Sb2S5 (space group Ama2) by r²SCAN+rVV10 -> G 7 GPa, E 17 GPa
CaHgTi2O6 (space group Pmc21) by r2SCAN meta-GGA -> G 71 GPa, E 182 GPa
Hf2TiPt3Zn3 (space group Pnma, #62) by r2SCAN meta-GGA -> G 19 GPa, E 55 GPa
X2-Y2SiO5 (space group C2/c, #15) by r2SCAN meta-GGA -> G 63 GPa, E 155 GPa [experimental value: shear modulus 47 GPa (X2, ceramic), Young's modulus 123 GPa (X2, ceramic)]
rocksalt CrN (space group Fm-3m, #225) by r2SCAN meta-GGA -> G 193 GPa, E 467 GPa [experimental value: Young's modulus 400 GPa (B1-NaCl)]
LiGa2TaN4 (space group Pc, #7) by r2SCAN meta-GGA -> G 71 GPa, E 182 GPa
Zr2S3 (space group R-3, #148) by r²SCAN+rVV10 -> G 51 GPa, E 127 GPa
LiTiIrSi (space group F-43m) by r2SCAN meta-GGA -> G 102 GPa, E 257 GPa
KBa2FeGe2O8 (space group P-3m1, #164) by r²SCAN+U -> G 40 GPa, E 104 GPa
LuY6SbSe7 (space group F-43m, #216) by r2SCAN meta-GGA -> G 42 GPa, E 105 GPa
CaYC4 (space group I41/amd) by r2SCAN meta-GGA -> G 42 GPa, E 110 GPa
SrYTi2O6 (space group Pmn21, #31) by r2SCAN meta-GGA -> G 92 GPa, E 239 GPa
CaSn3 (space group Pm-3m) by r2SCAN meta-GGA -> G 26 GPa, E 67 GPa
NpWO6 (space group P4) by r²SCAN+U -> G 65 GPa, E 148 GPa
Fe2P-type Mn2P by r2SCAN meta-GGA -> G 87 GPa, E 207 GPa
MgTiV2O8 (space group P-1, #2) by r²SCAN+U -> G 46 GPa, E 125 GPa
MgSi4C4 (space group P-3m1, #164) by r²SCAN+rVV10 -> G 167 GPa, E 388 GPa
In4GaAl3Te8I4Br4 (space group P3m1, #156) by r²SCAN+rVV10 -> G 11 GPa, E 28 GPa
Cu3Zn2Ga (space group P-3m1) by r2SCAN meta-GGA -> G 42 GPa, E 114 GPa
CsAu3SnSi2Te6 (space group P3, #143) by r²SCAN+rVV10 -> G 6 GPa, E 16 GPa
KPtBi (space group P213, #198) by r2SCAN meta-GGA -> G 8 GPa, E 23 GPa
ZnGa2SiSb4 (space group I-42m, #121) by r²SCAN+rVV10 -> G 35 GPa, E 87 GPa
Au3SbS3 (space group R3c, #161) by r2SCAN meta-GGA -> G 14 GPa, E 37 GPa
Mg2ZrAlB8 (space group P6/mmm, #191) by r2SCAN meta-GGA -> G 141 GPa, E 335 GPa